First-principles data

## PbCd3Se4 in I-42m
r²SCAN results
electron effective mass m*: 0.51 m_0

## CsRbAg2S6 in C2
HSE06 results
electron effective mass m*: 0.55 m_0

## LiBaBiI$_3$Cl$_3$ in No. 1
r²SCAN results
remark: doubtful
electron effective mass m*: 0.58 m_0

## ZnAl$_2$SeTe$_3$ in No. 1
vdW-DF2 results
electron effective mass m*: 0.15 m_0

## CaTlSCl in R3m, sheet, 1 layer
optB88-vdW results
electron effective mass m*: 1.01 m_0

## Hf2S3Se in Pm
LDA results
remark: doubtful
electron effective mass m*: 0.53 m_0

## La$_4$H$_8$BrCl$_3$ in No. 6
BEEF-vdW results
remark: doubtful
electron effective mass m*: 4.72 m_0

## SrCa$_2$Mg$_3$O$_6$ in No. 12
r²SCAN results
electron effective mass m*: 0.37 m_0